{"compound": "SiOCH model surface of methylated a-SiO2 (2.8 Si-CH3/nm², 1.4 OH/nm²)", "system": "(benzene)(1,3-cyclohexadiene)ruthenium adsorbed on a full inhibitor layer of acetic acid (bound by AcOH + OH* → C2H3O2* + H2O; 0.7 per nm²), 1.45 nm² supercell", "method": "transition-state theory on ωB97M-V//r2SCAN+rVV10", "remark": "not checked against measurements; one patch of a glass that a learned potential made; the slab may have a lower form; with estimated vibrations", "common logarithm of k_des in s⁻¹ for the molecularly adsorbed species leaving intact at 150 °C": 11.1, "common logarithm of k_des in s⁻¹ for the molecularly adsorbed species leaving intact at 250 °C": 12.4}
{"compound": "bare Cu(111) slab", "system": "pentakis(dimethylamido)tantalum adsorbed on a full inhibitor layer of butanethiol (bound by BuSH → C4H9S* + ½ H2; 6.1 per nm²), 1.48 nm² supercell", "method": "transition-state theory on optB88-vdW//r2SCAN+rVV10", "remark": "not checked against measurements; with estimated vibrations", "common logarithm of k_des in s⁻¹ for the molecularly adsorbed species leaving intact at 150 °C": 12.2}
{"compound": "bare W(110) slab", "system": "Mo(CO)6 adsorbed on a full inhibitor layer of ethanethiol (bound by EtSH → C2H5S* + ½ H2; 6.1 per nm²), 1.48 nm² supercell", "method": "transition-state theory on optB88-vdW//r2SCAN+rVV10", "remark": "not checked against measurements; with estimated vibrations", "common logarithm of k_des in s⁻¹ for the molecularly adsorbed species leaving intact at 150 °C": 12.4}
{"compound": "bare Ru(0001) slab", "system": "dicarbonyl(cyclopentadienyl)(ethyl)ruthenium adsorbed on a full inhibitor layer of butanethiol (bound by BuSH → C4H9S* + ½ H2; 5.7 per nm²), less one molecule per cell,, 1.57 nm² supercell", "method": "transition-state theory on optB88-vdW//r2SCAN+rVV10", "remark": "not checked against measurements; with estimated vibrations", "common logarithm of k_des in s⁻¹ for the molecularly adsorbed species leaving intact at 150 °C": 9.6, "common logarithm of k_des in s⁻¹ for the molecularly adsorbed species leaving intact at 250 °C": 11.2, "common logarithm of k_des in s⁻¹ for the molecularly adsorbed species leaving intact at 350 °C": 12.3}
{"compound": "non-crystalline Al2O3 with 7.2 surface OH groups per square nanometer", "system": "MoO2Cl2 adsorbed on a full inhibitor layer of chlorotrimethylsilane (bound by SiMe3Cl + H* → SiC3H9* + HCl; 2.7 per nm²), 1.11 nm² supercell", "method": "transition-state theory on r2SCAN+rVV10", "remark": "not checked against measurements; one patch of a glass that a learned potential made; the slab has a lower form; with estimated vibrations", "common logarithm of k_des in s⁻¹ for the molecularly adsorbed species leaving intact at 250 °C": 12.4}
{"compound": "a-Si3N4 with an areal density of 4.3 per nm² for NH2 and 4.3 per nm² for NH", "system": "(cyclopentadienyl)tris(dimethylamido)hafnium adsorbed on a full inhibitor layer of 2,2,6,6-tetramethyl-3,5-heptanedione (enol) (bound by Hthd + NH2* → C11H19O2* + NH3; 1.7 per nm²), 1.16 nm² supercell", "method": "transition-state theory on optB88-vdW//r2SCAN+rVV10", "remark": "not checked against measurements; one patch of a glass that a learned potential made; the slab has a lower form; with estimated vibrations", "common logarithm of k_des in s⁻¹ for the molecularly adsorbed species leaving intact at 150 °C": 8.3, "common logarithm of k_des in s⁻¹ for the molecularly adsorbed species leaving intact at 250 °C": 10.4, "common logarithm of k_des in s⁻¹ for the molecularly adsorbed species leaving intact at 350 °C": 11.8}
{"compound": "amorphous HfO2 with 6.7 OH per nm²", "system": "trichloro(cyclopentadienyl)hafnium adsorbed on a full inhibitor layer of bis(dimethylamino)dimethylsilane (bound by SiMe2(NMe2)2 + H* → SiC4H12N* + C2H7N; 1.7 per nm²), 1.19 nm² cell", "method": "transition-state theory on ωB97M-V//r2SCAN+rVV10", "remark": "not checked against measurements; one patch of a glass that a learned potential made; with estimated vibrations", "common logarithm of k_des in s⁻¹ for the molecularly adsorbed species leaving intact at 150 °C": 11.3, "common logarithm of k_des in s⁻¹ for the molecularly adsorbed species leaving intact at 250 °C": 12.6}
{"compound": "Si(100)-(2×1), with one H on each dimer atom", "system": "methoxo(methyl)bis(methylcyclopentadienyl)hafnium adsorbed, 1.18 nm² cell", "method": "transition-state theory on r2SCAN+rVV10", "remark": "not checked against measurements", "common logarithm of k_des in s⁻¹ for the molecularly adsorbed species leaving intact at 150 °C": 11.8}